## tetragonal zirconium(IV) oxide, migration of the hydrogen interstitial, q = -1
RPA+ on HSE06's orbitals results
remark: this method missed its lab check
Em (3D): 1.14 eV

## YbNaP2S6 (P-1), (001) facet, outermost layer S (out of PS), subsurface S and P
r²SCAN+rVV10 results
average surface stress (fxx + fyy)/2 (positive in tension): 0.0 N/m

## TlCd(NO2)3 (R3), Tl on Cd's site, in equilibrium with the phases into which the crystal would decompose
r²SCAN with HSE06 band edges results
remark: further charges may be stable
defect formation energy of the +1 charge state for EF at the valence band edge: -0.83 eV

## rutile titanium(IV) oxide (P4_2/mnm), missing oxygen atom (V_O)
r²SCAN with HSE06 band edges results
remark: further charges may be stable
emission FWHM at 300 K for hole capture in charge state +1: 0.56 eV